First-principles data

Compound	Space group	System	Functional	Remark	ΔE$_{f}$ [eV]
Nb$_{4}$Ta$_{3}$Zr	P4/mmm	neutral Ta monovacancy ($\mathrm{V_{Ta}}$) (site 2 of 3), 32-atom simulation cell, with respect to the elemental phases	BEEF-vdW	doubtful: it includes the strain energy of another functional's geometry	2.62